First-principles data

RPBE on r²SCAN geometries run on Mo3Si (Pm-3n), migration of the Fe interstitial finished: magnetic moment of Fe at the transition state = 0 μB